At the r²SCAN-D4//ωB97X-D3(BJ) level, the gas-phase dissociation SiH3OO → SiH3O + O (parent molecule: silylperoxyl radical) (remark: not checked against measurements) shows a bond dissociation energy at 0 K of 2.71 eV. According to r²SCAN+rVV10, the reaction Ru(PhEt)(Et-chd) → Ru(PhEt)* + Et-chd* (Ru(PhEt)(Et-chd) = (1-ethyl-1,4-cyclohexadiene)(ethylbenzene)ruthenium) on bare TiN(100) (1.16 nm² cell) (remark: not checked against measurements; other bonds change too) has a reaction energy (from the separated reactants to the adsorbed products) of -2.11 eV. At the LAK + Boltzmann transport with a constant mean free path level, beta-MoB in Cmcm (r2SCAN structure, axes c < a < b) (remark: the same calculation in r2SCAN missed its lab check) shows an apparent carrier density from the size of the mean Hall coefficient at 295 K of 7.89 ×10²² cm⁻³ and a Hall mobility at 295 K per nm of mean free path of 1.08 cm²/(V s). According to DFT (r2SCAN), Mg at the coincidence interface of Mo(110) with Ti-terminated TiN(111) (one solute atom per 0.98 nm², matched at 14:13 surface cells, rotated by 0.8°, TiN strained by 0.2% and -2.7%) (remark: this method missed its lab check; an idealized interface, with no sites tried inside the TiN) has a Rice-Wang change in the work of separation per solute atom (negative if embrittling) (solute on the Mo fracture surface) of -1.19 eV and a change in the work of separation per area (solute on the Mo fracture surface) of -0.19 J/m². According to DFT (r2SCAN), titanium substituting for silicon paired with antisite silicon on the nitrogen sublattice in β-silicon nitride (charge +3, Cs symmetry, local vibrational mode: the 4th highest of 4, mostly of atoms other than the defect's Si, in a phonon gap) (remark: its lab check passed, but had no case like this; may lie within the host's longitudinal optical band) has a harmonic wavenumber of 764 cm-1. According to B2GP-PLYP-D3(BJ)//ωB97X-D3(BJ), the gas-phase ion-pair dissociation e⁻ + PO₂ → PO⁺ + O⁻ + e⁻ (remark: not checked against measurements) has a thermochemical threshold energy at 0 K of 12.11 eV. According to PBEsol ΔSCF on r²SCAN geometries, an Al atom (bonded to 1 O at 1.83 Å and 6 Ti at 2.71 to 3.16 Å; in the electrode's outer plane) in a stack of amorphous HfO2 between Ti3AlC(001) electrodes (remark: atoms' shifts narrowly missed their lab check; one small model of the interface; the stack's own moments are left out) has a core-level Al 2p binding energy (from the Fermi level, calibrated to one measured line) of 72.93 eV. At the DFT (r2SCAN) level, an H atom (neighbours Ga at 1.66 Å (which has 3 O), Ga at 1.78 Å (4 O); nearest O at 2.56 and 2.57 Å) at an O vacancy holding one H (charge 0; as H on metal; the missing O was bonded to 3 Ga; nearest metals Ga at 1.7 Å, Ga at 1.8 Å, Ga at 2.4 Å, Ga at 3.4 Å and Ga at 3.7 Å) in amorphous Ga-Zn-O with Ga:Zn = 5:1 (remark: not checked against measurements; a learned potential made the glass; this form is never the stable one in HSE06) shows an isotropic ¹H hyperfine coupling of 3 MHz, a principal ¹H hyperfine value (smallest in size) of 1.8 MHz, a principal ¹H hyperfine value (middle in size) of 2.1 MHz and a principal ¹H hyperfine value (largest in size) of 5.0 MHz. At the r²SCAN+rVV10 level, the reaction Ru(CO)3(dmbd·H)* + H2 → RuH(CO)3(dmbd·H)* + H* (with that H on an atom that held the fragment) on methylated amorphous SiO2 (a model of SiOCH), with 2.8 Si-CH3 and 1.4 OH per nm², carrying the product of O-H* + Ru(dmbd)(CO)3 → O-Ru(CO)3(dmbd·H)* (1.45 nm² cell) (remark: not checked against measurements; one patch of a glass that a learned potential made; the slab may have a lower form) shows an activation barrier (from the adsorbed state) of 1.21 eV, a transition-state energy (relative to the separated reactants) of 1.14 eV and a reaction energy (from the separated reactants to the adsorbed products) of 0.38 eV. According to HSE06 on r²SCAN+rVV10 geometries, cubic zinc-blende ZnO with 25% of the cations substituted by Sr (stress-free, one quasi-random Zn36Sr12O48 cell) (remark: not checked against measurements) has a highest filled level relative to the wurtzite phase's (aligned at the anions) of 0.00 eV and a lowest empty level relative to the wurtzite phase's (aligned at the anions) of -0.07 eV. According to r²SCAN on HSE06 geometries, an oxygen-site vacancy paired with aluminum substituting for hafnium in ordered Hf₀.₅Zr₀.₅O₂ in Pc, monoclinic (polar orthorhombic phase, Hf and Zr in alternate (001) planes, charge +2, spin 1/2, on the O site with 2 Hf and 2 Zr at a mean 2.19 Å, about C1 symmetry, nucleus: Zr with 6 O at 2.01 to 2.23 Å, 3.22 Å from the atom with the most spin) (remark: the isotropic part lacks core polarization; in a test radical the isotropic part was over 25% off the all-electron value) has an axial ⁹¹Zr hyperfine coupling b (A∥ = a + 2b) of 0.21 MHz. At the RPBE//r²SCAN+rVV10 level, the reaction AlH* + 2 F* → Al vacancy + AlHF2(g) at a top Al atom (originally bonded to 5 F) on amorphous-state AlF₃ (1.39 nm² cell) (remark: not checked against measurements; one site of one small amorphous model) shows a desorption energy of the etch product of 2.32 eV. According to transition-state theory on r²SCAN+rVV10, a single Ru adatom on the Ta(110) surface whose outermost layer is one-quarter W (remark: not checked against measurements; the added element's arrangement is assumed) has a rate per path of hopping in the easiest direction (25 °C) of 5.4e-06 s⁻¹, a rate per path of hopping in the easiest direction (100 °C) of 0.018 s⁻¹, a rate per path of hopping in the easiest direction (250 °C) of 190 s⁻¹ and a rate per path of hopping in the easiest direction (400 °C) of 32000 s⁻¹. At the r²SCAN+rVV10 level, the reaction O-H* + Hf(NMe2)4 → O-Hf(NMe2)3* + HNMe2 (Hf(NMe2)4 = tetrakis(dimethylamido)hafnium) at a full inhibitor layer of pyrrole (bound by pyrrole + OH* → C4H4N* + H2O; 3.3 per nm²), less one molecule per cell, on a-HfO₂ with an OH site density of 6.7 sites/nm² (1.19 nm² cell) (remark: one patch of a glass that a learned potential made) shows a reacting H-N distance at the transition state of 1.46 Å, a reacting Hf-O distance at the transition state of 2.79 Å, a reacting O-H distance at the transition state of 1.09 Å and a reacting Hf-N distance at the transition state of 2.10 Å. According to PBE0-D3(BJ)//ωB97X-D3(BJ), the gas-phase dissociative electron attachment e⁻ + SiPh → Si + Ph⁻ (remark: not checked against measurements) has a thermochemical threshold energy at 0 K of 2.61 eV. At the B2GP-PLYP-D3(BJ)//ωB97X-D3(BJ) level, the gas-phase dissociative ionization e⁻ + Mn(MeCp)(CO)2 → Mn(MeCp)(CO)⁺ + CO + 2 e⁻ (remark: not checked against measurements; a ground state's spin is unsure; spin-contaminated) shows a thermochemical threshold energy at 0 K of 7.47 eV. According to DFT (r2SCAN), bismuth substituting for gallium in monoclinic gallium oxide (in its lowest form at each charge) (remark: not checked against measurements) has a relaxation volume (charge +1, Fermi level at the valence band top) of 13.8 Å³ and a relaxation volume (charge +1, Fermi level at the conduction band bottom) of 21.0 Å³. At the HSE06-D3(BJ)//r²SCAN+rVV10 level, the etch step CH2F2(g) → CH2F (on 1 O and 1 Ti) + F (on 1 Ti) (CH2F2 breaking its C-F bond) on bare anatase TiO₂(101) slab (1.16 nm² cell) shows a calculated gap of the thin slab with its surface states (before the step) of 4.04 eV, a highest occupied level of the slab (before the step, relative to vacuum) of -8.58 eV, a lowest unoccupied level of the slab (before the step, relative to vacuum) of -4.54 eV, a calculated gap of the thin slab with its surface states (at the transition state) of 4.02 eV and a calculated gap of the thin slab with its surface states (with the products adsorbed) of 4.03 eV. At the ωB97M-V/SMD//B3LYP-D4 level, the oxidation of the Ge–H bond in the Ge cluster model Ge(GeH₃)(OH)₂-H by H₂O₂ in aqueous solution (3 further explicit waters, etchant at 1 mol/L, one-step oxidation) (remark: this method missed its lab check) shows an electronic energy of the reactant complex relative to the separated reactants of -44.4 kJ/mol and an electronic energy of the product complex relative to the separated reactants of -429.4 kJ/mol. According to B2GP-PLYP-D3(BJ)//ωB97X-D3(BJ), the gas-phase dissociative ionization e⁻ + CuCp(C2H4) → CuCp + C2H4⁺ + 2 e⁻ (remark: not checked against measurements) has a thermochemical threshold energy at 0 K of 12.17 eV. At the ωB97M-V//ωB97X-D3(BJ) level, gaseous SiF3(OCH2CF3) (name: trifluoro(2,2,2-trifluoroethoxy)silane) (remark: not checked against measurements; the ion is at best metastable) shows an adiabatic electron affinity of -0.25 eV and an anion vertical detachment energy of 2.39 eV. At the optB86b-vdW on r²SCAN geometries level, interstitial tungsten diffusion in dimolybdenum carbide (Mo₂C) in Pbcn, orthorhombic (axes a < c < b) (remark: not checked against measurements) shows an energy of the true interstitial above the lowest form, where it takes a host atom's site of 0.29 eV. At the rev-vdW-DF2 level, solid Sr(C9H23N3)(C2H12B2N)2 (C9H23N3 has SMILES CN(C)CCN(C)CCN(C)C, C2H12B2N has SMILES [BH3-][N+]([BH3-])(C)C) (molecular crystal, space group P21/c, 4 formula units per primitive cell, hypothetical packing copied from the Ba analogue) shows a mean Sr-N bond length of 2.791 Å, a mean Sr-B bond length of 3.013 Å, a shortest intermolecular B-H contact of 2.77 Å, a shortest intermolecular H-H contact of 2.12 Å and a shortest intermolecular C-B contact of 3.62 Å. According to HISS, a substitutional nitrogen impurity (N_O) in amorphous In-Ga-Zn-O of composition In:Ga:Zn = 3:1:1 (at an O site originally bonded to Ga at 2.00 Å, In at 2.19 Å, In at 2.32 Å, In at 2.34 Å) (remark: a learned potential made the glass; not checked against measurements, and a related check on crystals missed; a single hole may be bound too weakly; one site in one model) has a transition level below conduction band (+1/0) of 1.10 eV, a transition level below conduction band (0/-1) of 1.16 eV, a transition level above valence band (+1/0) of 2.20 eV and a transition level above valence band (0/-1) of 2.14 eV.